Calculated properties

- amorphous InGaZnO4 (a-InGaZnO4), In atom (with a share of the trapped electrons; neighbours O at 2.10, 2.12, 2.18 and 2.34 Å; nearest metal In at 2.93 Å; 1.58 Å from the defect) at an O vacancy with one H 4.2 Å away (charge -1; as H on metal; the missing O was bonded to 2 In, 1 Ga and 1 Zn; the metals nearest to the vacant site are In at 1.6 Å, In at 2.0 Å, Zn at 2.2 Å, Ga at 3.3 Å and Ga at 3.4 Å): LAK on r2SCAN geometries (remark: such values missed their lab check, which had only other elements; a learned potential made the glass; metals trap two of the electrons, and in HSE06 such forms are almost never as stable as charge +1) ¹¹⁵In quadrupolar coupling constant C_Q 249 MHz, asymmetry parameter of the nuclear quadrupole interaction 0.25
- amorphous In-Ga oxide (In:Ga = 1:5), In atom (bonded to 5 O; 2.91 Å from the defect) at an O vacancy (charge +2; the missing O was bonded to 3 Ga; nearest metals Ga at 1.6 Å, Ga at 2.0 Å, Ga at 2.1 Å, In at 2.9 Å and Ga at 3.6 Å): DFT-r2SCAN (remark: such values missed their lab check, which had only other elements; a learned potential made the glass) ¹¹⁵In quadrupolar coupling constant C_Q 252 MHz, asymmetry parameter of the nuclear quadrupole interaction 0.41
- amorphous In-Ga mixed oxide with a molar In-to-Ga ratio of 1:1, In atom (bonded to 6 O at 2.13 to 2.29 Å), quenched structure 8, no defects: DFT-r2SCAN (remark: such values missed their lab check, which had only other elements; a learned potential made the glass) ¹¹⁵In quadrupolar coupling constant C_Q 148 MHz, asymmetry parameter of the nuclear quadrupole interaction 0.64
- amorphous In-Zn mixed oxide with a molar In-to-Zn ratio of 5:1, In atom (bonded to 5 O; 3.68 Å from the defect) at an O vacancy (charge +2; the missing O was bonded to 4 In; nearest metals In at 2.3 Å, In at 2.7 Å, In at 2.7 Å, In at 2.8 Å and In at 3.4 Å): DFT-r2SCAN (remark: such values missed their lab check, which had only other elements; a learned potential made the glass) ¹¹⁵In quadrupolar coupling constant C_Q -264 MHz, asymmetry parameter of the nuclear quadrupole interaction 0.31